First-principles data

According to HSE06 hybrid DFT, ordered Cd0.5Zn0.5O (P3m1, No. 156) (under biaxial strain of -1% in the (0001) plane) has a computed minimum direct energy gap of 1.449 eV.

At the GW (G₀W₀@PBE) level, ordered KBr0.5I0.5 (P4/mmm, No. 123) (strained +2.25% in shear between [100] and [001]) shows a computed minimum direct energy gap of 5.298 eV.

At the DFT (PBEsol) level, β-Sn3N4 (P63/m, No. 176) shows an elastic constant C44 of 33.73 GPa.

At the PBE+U level, Al2Mn2BaO6 (I-42m, No. 121) shows a volume of 17.2 Å³ per atom.

According to HSE06 hybrid DFT, GaYN2 (I41/amd, No. 141) has a computed minimum direct energy gap of 2.694 eV.

According to DFT (PBE), Ru2PdPtSi4 (Pm, No. 6) has a volume of 14.3 Å³ per atom.

According to DFT (PBEsol), TiZrLa2O7 (Cmc21, No. 36) has a heat of formation of -3.50 eV atom⁻¹.

According to DFT (PBEsol), Ca4As2Se (P-6m2) has a heat of formation of -1.06 eV atom⁻¹.

At the r2SCANh level, SrPbCrNbO6 (F-43m) shows a computed energy band gap of 2.85 eV.

At the GW (G₀W₀@PBE) level, ordered In0.75Ga0.25Se0.5S0.5 (P3m1, No. 156) (pressurized to 6 GPa) shows a computed energy band gap of 1.48 eV.

According to r2SCAN+rVV10, Pt6MoNb (P-6m2, No. 187) (remark: doubtful: it includes the strain energy of another functional's geometry) has a heat of formation of -0.49 eV atom⁻¹.

According to MACE-MPA-0 (machine-learned potential), CrTiSr2O6 (P4/mmm, No. 123) has a K0 of 158 GPa.

According to DFT (PBEsol), PdPt3Si4 (Pm, No. 6) (under biaxial strain of -2% in the (010) plane) has a maximum distance from Pd to its first-shell neighbors of 2.869 Å and a strain perpendicular to the (010) plane of 2.555 %.

According to GW (G₀W₀@PBEsol), ordered Ga0.75Al0.25P (P3m1, No. 156) (under uniaxial strain of -1% in the [0001] direction) has a computed energy band gap of 2.12 eV.

At the PBE+D3(BJ) level, ordered In0.5Ga0.5P0.5Sb0.5 (Pm, No. 6) (under uniaxial strain of -1.5% in the [100] direction) shows a computed energy band gap of 0.00 eV.

At the rev-vdW-DF2 level, AuF (I4/mmm, No. 139) shows a volume of 15.9 Å³ per atom.

At the rev-vdW-DF2 level, h-BN (under uniaxial strain of +1.2% in the [11-20] direction) shows a length of lattice vector a of 2.514 Å, a c-axis length of 6.589 Å, a D_calc of 2.268 g/cm³, an average nearest-neighbor distance of 1.450 Å, a shortest B–X distance (X in the first shell) of 1.450 Å and a maximum distance from B to its first-shell neighbors of 1.460 Å. As measured, unstrained BN (hexagonal (h-BN), P63/mmc) has a density of 2.18 g/cm³. As measured, unstrained BN (hexagonal (layered), P63/mmc) has a = 2.504, c = 6.661 Å.

According to PET-MAD-S 1.6 (machine-learned potential), ordered Mo0.5W0.5S2 (P-3m1, No. 164) (remark: doubtful: it includes the strain energy of another functional's geometry) has a heat of formation of -0.96 eV atom⁻¹.

At the DFT (PBE) level, SnCSi2O8 (P3) shows a volume of 15.3 Å³ per atom.

According to DFT (PBE), cubic perovskite SnSrO3 (uniaxial [001] strain of +2%, laterally clamped) (remark: without LO-TO splitting) has a highest-frequency Γ mode without LO–TO splitting of 647 cm⁻¹.

At the DFT-LDA level, Cu2AgNi (P4/mmm, No. 123) shows a computed energy band gap of 0.00 eV.

According to PET-OMat-S (machine-learned potential), NbAlO4 (Cmmm, No. 65) (under biaxial strain of +2% in the (001) plane) has a volume of 11.0 Å³ per atom.

At the SevenNet-l3i5 (machine-learned potential) level, HfGeO4 (P-4m2, No. 115) (remark: without LO-TO splitting) shows a highest-frequency Γ mode without LO–TO splitting of 727 cm⁻¹.

At the MACE-MPA-0 (machine-learned potential) level, a sheet of InTe (+1% biaxial strain in its plane) shows a strain energy per atom of 1.353 meV/atom and a mean normal membrane stress (tension positive) of 0.504 N/m.